DFT results

Within r2SCAN+rVV10, the P2_13 cobalt monosilicide (100)/Cm boron carbide (010) interface (remark: this method failed a lab check: work of separation) is found to have an ideal work of separation (W_sep) of 3.11 J/m².
Within r2SCAN+rVV10, ZrS2 on PtSe2 is found to have a binding energy per unit area of 14.37 meV Å⁻², an interlayer distance of 3.36 Å and an interface dipole energy of 0.101 eV.
In in place of Ge or Si at the interface of C49-TiSi2(010) on Si0.5Ge0.5(001) (1.62×10¹⁴ per cm²) was studied in r2SCAN (remark: a nearly equal site gives another shift; the Fermi level reaches a band edge; an idealized interface; this method failed its lab check), where its ΔSBH for electrons (doped − undoped) equals 0.19 eV.
Within a dielectric-dependent hybrid + SOC, the BaZr0.25Ge0.75O3/PbHf0.25Ti0.75O3 heterojunction, (001) orientation, at the in-plane lattice constant of BaZr0.25Ge0.75O3 (remark: this method failed a lab check: barrier for electrons) is found to have a conduction band offset of PbHf0.25Ti0.75O3 with respect to BaZr0.25Ge0.75O3 of -0.180 eV.